Calculated properties

| Formula | Case | Method | Remark | Result |
|---|---|---|---|---|
| otherwise clean GaAs(110), strained by +3.0% in its plane | reaction H* + H* → H2(g) (recombinative desorption) at two bonded surface atoms (Ga-H and As-H), 1.44 nm² cell | r2SCAN+rVV10 | - | H-H distance at the transition state (a bond that the reaction forms) 1.14 Å; Ga-H distance at the transition state (a bond that the reaction breaks) 1.68 Å; As-H distance at the transition state (a bond that the reaction breaks) 1.83 Å; lower bound on the transition state's imaginary frequency 1086 cm-1 |
| otherwise clean InN(10-10) | reaction NH3(g) + H* → NH2* + H2(g) (exchange with a surface group; the molecule's H atom bonds to the surface group's H atom, and the rest of the molecule stays on the surface) at a surface In atom, 1.61 nm² cell | r2SCAN+rVV10 | - | H-H distance at the transition state (a bond that the reaction forms) 0.77 Å; N-H distance at the transition state (a bond that the reaction breaks) 2.19 Å; In-H distance at the transition state (a bond that the reaction breaks) 2.34 Å; lower bound on the transition state's imaginary frequency 169 cm-1 |
| H-covered In<sub>0.5</sub>Ga<sub>0.5</sub>P(001)-2×2 | reaction SiH4(g) + H* → SiH3* + H2(g) (exchange with a surface group; the molecule's H atom bonds to the surface group's H atom, and the rest of the molecule stays on the surface) at a surface P atom, 1 H atom per dimer, A<sub>cell</sub> = 1.28 nm² | r2SCAN+rVV10 | one random arrangement of the alloy | H-H distance at the transition state (a bond that the reaction forms) 1.11 Å; P-H distance at the transition state (a bond that the reaction breaks) 1.61 Å |